Calculated properties

RPBE run on bcc Mo Σ5 (210)[001] symmetrical tilt grain boundary containing Ta, 1.13 solute atoms/nm² (remark: the same calculation in r2SCAN missed its lab check) finished: lowest segregation energy E_seg,min with respect to the most stable solute site in bulk Mo (negative if bound) = -0.13 eV